LaBiAl2O6 (P42/mcm, tetragonal), at 16 GPa
functional: r2SCAN
mean electron mass: 0.48 electron masses

Ge3SiO8 (P2/m, monoclinic), +0.8% biaxial strain in the (010) plane
functional: PW91
mean electron mass: 0.28 electron masses